r2SCAN meta-GGA gives the (311) surface of Na6Sn2(BO3)4(SO4) [Fd-3] (remark: may be polar) a surface energy of 0.98 J/m². r2SCAN meta-GGA gives a (1 3 1)-oriented Ta3GaGe5 surface [C2] a surface energy of 1.67 J/m². r2SCAN meta-GGA gives a (3-1-21)-oriented In2WN4 surface [R-3] a surface energy of 1.45 J/m². r2SCAN meta-GGA predicts that a (0 0 1)-oriented V2WRe4Al surface [I4/mmm] has a surface energy of 3.56 J/m².